DFT results

At the r2SCAN+rVV10 on r2SCAN geometries level, cleavage on the (10-10) plane of SiO2 (space group P3121) (α-quartz structure, cut between atomic planes 0.61 Å apart, with Si outermost on one side and O on the other) (remark: not checked against measurements; may depend on the slab's thickness) shows an ideal work of separation W_sep to create two unrelaxed surfaces of 6.65 J m⁻². At the r2SCAN+rVV10 on r2SCAN geometries level, cleavage along the (311) plane of cubic CeO2 (space group Fm-3m) (C1 (fluorite) structure, split across an interplanar gap of 0.82 Å, exposing oxygen on each side) (remark: not checked against measurements) shows an ideal work of separation W_sep to create two unrelaxed surfaces of 6.06 J m⁻² and a maximum traction under rigid separation (estimated at the r2SCAN peak-traction opening) of 33.2 GPa. According to r2SCAN, cleavage along the (100) plane of orthorhombic PdSi (space group Pnma) (structure type: MnP, cell edges: b < a < c, plane spacing at cut: 0.83 Å, termination: Si (both sides)) (remark: not checked against measurements) has an ideal work of separation W_sep to create two unrelaxed surfaces of 3.58 J m⁻², a σ_max of the rigid traction–separation curve of 25.4 GPa, an opening displacement at peak traction of 0.6 Å and an unrelaxed work of separation per bond broken of 0.59 eV. At the r2SCAN+rVV10 on r2SCAN geometries level, cleavage on the (100) plane of AlSb (space group F-43m) (cut between atomic planes 1.54 Å apart, with Al outermost on one side and Sb on the other) (remark: not checked against measurements; may depend on the slab's thickness) shows an ideal work of separation W_sep to create two unrelaxed surfaces of 3.36 J m⁻². According to r2SCAN, cleavage on the (001) plane of TiO2 (space group P42/mnm) (rutile-type structure, cut between atomic planes 1.48 Å apart, with Ti and O outermost on both sides) (remark: not checked against measurements) has an ideal work of separation W_sep to create two unrelaxed surfaces of 5.48 J m⁻², a σ_max of the rigid traction–separation curve of 40.4 GPa, an opening displacement at peak traction of 0.49 Å and an unrelaxed work of separation per bond broken of 1.81 eV. At the r2SCAN+rVV10 on r2SCAN geometries level, cleavage along the (001) plane of orthorhombic Mo2C (space group Pbcn) (ζ-Fe2N type, a < c < b, in-plane cut sharing one layer's atoms between the two slabs, C/C terminations) (remark: not checked against measurements; this cut was chosen for its relaxed work, and a flat one may break fewer bonds) shows an ideal work of separation W_sep to create two unrelaxed surfaces of 8.15 J m⁻² and a maximum traction under rigid separation (estimated at the r2SCAN peak-traction opening) of 52.4 GPa. According to PBEsol on rescaled r2SCAN geometries, cleavage along the (100) plane of tetragonal RuO2 (space group P4_2/mnm) (rutile form, two oxygen-terminated surfaces, layer spacing at the cut 0.50 Å before cleavage) (remark: not checked against measurements; alternating moments, which are left out, would lower it) has an ideal work of separation W_sep to create two unrelaxed surfaces of 4.14 J m⁻² and a maximum traction under rigid separation (estimated at the r2SCAN peak-traction opening) of 36.8 GPa.